Calculated properties

When lanthanum tungsten nitride (Pm, monoclinic) is calculated with DFT-PBEsol, the DOS within ~0.2 eV of EF is 0.034 states/eV per atom.
When CdAsP (C2, monoclinic) is calculated with DFT-r2SCAN, the As-site bond length averaged over the 4 nearest neighbours is 2.561 Å.
When ZnGa2SiN4 (I-42m, tetragonal) (on the lattice of ZnIn2SiN4) is calculated with DFT-PBEsol (remark: without LO-TO splitting), the top zone-centre optical mode is 651 cm^-1.
When Ba2SeF2 (I4/mmm) is calculated with DFT (LDA), the Hill shear modulus is 24.07 GPa, the aggregate Young's modulus Y (VRH) is 62.88 GPa, the C11 is 103.8 GPa, the C12 is 24.53 GPa and the C13 is 34.92 GPa.
When the calcium titanium nitride CaTi2N3 (Immm, orthorhombic) is calculated with r2SCAN+SOC, the calculated energy band gap is 0.00 eV.
When BaAg2GeS4 (I222, orthorhombic) is calculated with DFT-r2SCAN, the heat of formation is -0.95 eV per atom.
When InAl2PAs2 (Cm, monoclinic) is calculated with DFT-r2SCAN (remark: without LO-TO splitting), the top zone-centre optical mode is 416 cm^-1.
We ran rVV10 on the La-Ti-Ga compound LaTi2Ga2 (I4/mmm, tetragonal) (on the lattice of LaSc2Ga2) and found that its total magnetic moment per atom is 0.37 μB/atom.
We ran DFT (LDA) on Zr3In (P63/mmc) and found that its DOS within ~0.2 eV of EF is 0.947 states/eV per atom.
We ran DFT-HSE06 on the gold silver chloride AuAgCl6 (P312, trigonal) (+1.12% shear strain between [0001] and [1-100]) and found that its calculated energy band gap is 0.81 eV.
When the cadmium mercury selenide Cd3HgSe4 (P-43m, cubic) is calculated with PET-MAD-S 1.6 (machine-learned potential), the lowest zone-center optical phonon frequency (negative if imaginary) is 24.91 cm^-1, the mean κ_lat (T = 300 K) is 1.307 W/m·K and the average κL at 300 K (isotopically pure) is 1.318 W/m·K.
We ran mBEEF on HfTeH2 (R3m) and found that its reciprocal of the direction-averaged inverse hole effective mass is 0.282 m0.
When the Sc-Hf-Al-Rh compound Sc3Hf2AlRh6 (Immm, orthorhombic) is calculated with v2-sregTM, the DOS within ~0.4 eV of EF is 0.592 states/eV per atom.
When the calcium silver oxide CaAgO2 (P4/mmm, tetragonal) is calculated with OFR2, the volume per atom is 13.2 Å^3/atom.
When Pd3InSnSe2 (R-3m) is calculated with DFT-r2SCAN, the calculated energy band gap is 0.00 eV.
When MgZn5Se6 (P3m1) is calculated with N12, the electron effective mass m* is 0.12 m0.